## KMgAs (space group No. 194)
r2SCAN+rVV10 results
minimum optical vibrational frequency: 62 1/cm
highest zone-centre vibrational frequency including the LO shift: 349 1/cm
frequency of K vibrating in phase with its periodic images: 109.5 1/cm